Computed values

Pb4Sn4S7Se (Pm), neutral S vacancy (site 7 of 7), 32-atom cell, from the pure elements
functional: optB88-vdW
remark: doubtful: it includes the strain energy of another functional's geometry
formation energy: 2.21 eV

Pd7BiAs2 (Fmmm), neutral Pd vacancy (12-fold site), 30-site supercell, all Δμ = 0 relative to the elemental phases
functional: r2SCAN
formation energy: 0.80 eV

LaCoGe (P4/nmm), neutral Ge vacancy, 24-site supercell, all Δμ = 0 relative to the elemental phases
functional: r2SCAN
remark: doubtful: it includes the strain energy of another functional's geometry
formation energy: 3.61 eV

BaZnCl4 (Pbcn), neutral interstitial Cl, 24-site supercell, all Δμ = 0 relative to the elemental phases
functional: HSE06
remark: doubtful: it includes the strain energy of another functional's geometry
formation energy: 1.20 eV

TaTi5C4Si2 (P-3m1), neutral Ta vacancy, 48-site supercell, all Δμ = 0 relative to the elemental phases
functional: HSE06
remark: doubtful: it includes the strain energy of another functional's geometry
formation energy: 6.08 eV

RbSnBi (P63mc), neutral O in an interstitial position, 24-site supercell, all Δμ = 0 relative to the elemental phases
functional: PBEsol
formation energy: -2.44 eV

ordered In0.75Al0.25P0.875Sb0.125 (R3m), neutral In vacancy (site 6 of 6), 48-site supercell, all Δμ = 0 relative to the elemental phases
functional: PET-OMat-S+D3(BJ) (machine-learned potential)
formation energy: 3.67 eV

Ca2TiRh4As3 (P-4m2), neutral interstitial Ca, 30-site supercell, all Δμ = 0 relative to the elemental phases
functional: HSE06
remark: doubtful: it includes the strain energy of another functional's geometry
formation energy: 3.05 eV

Ti2IrRh9 (P4/mmm), neutral Rh vacancy (site 4 of 4), 48-site supercell, all Δμ = 0 relative to the elemental phases
functional: r2SCAN
formation energy: 2.42 eV

TiPt5P (P4/mmm), neutral Ti-on-P antisite, 28-atom cell, from the pure elements
functional: r2SCAN+D3(BJ)-ATM
formation energy: -0.53 eV

ordered PbSe0.5Te0.5 (I41/amd), neutral Se vacancy, 32-site supercell, all Δμ = 0 relative to the elemental phases
functional: r2SCAN
remark: doubtful
formation energy: 2.82 eV

ordered In0.25Ga0.75Se, neutral Ga vacancy (site 1 of 3) in a sheet, 32-site supercell, all Δμ = 0 relative to the elemental phases
functional: r2SCAN
formation energy: 2.17 eV

YInSe2 (R-3m), neutral Se vacancy, 28-site supercell, all Δμ = 0 relative to the elemental phases
functional: PBEsol
formation energy: 3.59 eV

W6IrCo (Pm-3), neutral antisite Co on the Ir sublattice, 32-site supercell, all Δμ = 0 relative to the elemental phases
functional: r2SCAN
formation energy: 0.63 eV

MnFe2Ni (P-6m2), neutral antisite Fe on the Ni sublattice, 36-site supercell, all Δμ = 0 relative to the elemental phases
functional: SevenNet-l3i5 (machine-learned potential)
formation energy: -0.26 eV

La2Pd4Zn3In (P-4m2), neutral antisite La on the Pd sublattice (site 1 of 3), 30-site supercell, all Δμ = 0 relative to the elemental phases
functional: r2SCAN+SOC
remark: doubtful: it includes the strain energy of another functional's geometry
formation energy: 2.07 eV

Na2BiInSe4 (P2/m), neutral Na vacancy (site 2 of 2), 32-site supercell, all Δμ = 0 relative to the elemental phases
functional: LDA
remark: doubtful: it includes the strain energy of another functional's geometry
formation energy: 2.89 eV

Ta2NbWC2 (P3m1), neutral antisite Nb on the W sublattice, 24-site supercell, all Δμ = 0 relative to the elemental phases
functional: PBEsol
formation energy: -0.72 eV

Sr2AuZn3 (Fmmm), neutral Au interstitial, 36-atom cell, from the pure elements
functional: PBEsol
formation energy: 0.14 eV

ordered K1.5Na0.5PO3F (P-3m1), neutral interstitial P, 42-site supercell, all Δμ = 0 relative to the elemental phases
functional: SevenNet-l3i5 (machine-learned potential)
formation energy: 3.63 eV

GeSi3C (R-3m), neutral Ge-on-Si antisite (site 1 of 3), 40-atom cell, from the pure elements
functional: PBEsol
formation energy: 0.16 eV

Pd6Sb2P (P31m), neutral Pd vacancy (11-fold site), 27-site supercell, all Δμ = 0 relative to the elemental phases
functional: OFR2
remark: doubtful: it includes the strain energy of another functional's geometry
formation energy: 0.39 eV

Mg3RhAg (Cmcm), neutral C interstitial, 30-atom cell, from the pure elements
functional: HSE06
remark: doubtful: it includes the strain energy of another functional's geometry
formation energy: 1.88 eV

YAgSeTe (Cmm2), neutral interstitial Y, 32-site supercell, all Δμ = 0 relative to the elemental phases
functional: MACE-MPA-0+D3(BJ) (machine-learned potential)
formation energy: -1.39 eV

VHf2TaC4 (R-3m), neutral N interstitial, 32-atom cell, from the pure elements
functional: r2SCAN
formation energy: 2.24 eV

Ca2H3Br (P-3m1), neutral interstitial Ca, 54-site supercell, all Δμ = 0 relative to the elemental phases
functional: PBEsol
formation energy: 4.69 eV

CaCu2P2 (I4/mmm), neutral Cu vacancy, 25-site supercell, all Δμ = 0 relative to the elemental phases
functional: MACE-MPA-0 (machine-learned potential)
formation energy: 0.25 eV

Y3AgIn3Ge2 (P31m), neutral interstitial Ag, 27-site supercell, all Δμ = 0 relative to the elemental phases
functional: r2SCAN
formation energy: 2.85 eV

K4Ta3BiO12 (Im-3m), neutral O vacancy (next to 2 Ta), 40-atom cell, from the pure elements
functional: MACE-MPA-0+D3(BJ) (machine-learned potential)
remark: doubtful: the cell's symmetry or starting geometry may have kept it from a lower structure
formation energy: 2.85 eV

tellurium(IV) iodide (P-1), neutral I vacancy (site 4 of 4), 30-atom supercell, I-rich conditions
functional: HSE06+D3(BJ)
remark: doubtful: it includes the strain energy of another functional's geometry
formation energy: 1.75 eV

Zr2TaSe5Te (P1), neutral Ta interstitial, 36-atom cell, from the pure elements
functional: rev-vdW-DF2
remark: doubtful: it includes the strain energy of another functional's geometry
formation energy: 0.50 eV

lanthanum(III) sulfide (C2/m), neutral S vacancy (site 2 of 2), 30-atom supercell, La-rich conditions
functional: HSE06
remark: doubtful: it includes the strain energy of another functional's geometry
formation energy: 0.94 eV